DFT (r2SCAN) run on CoFeNiTa (space group Pmmm) finished: nearest-neighbour Fe–Ni distance = 2.57 Å, nearest-neighbour Ta–Co distance = 2.57 Å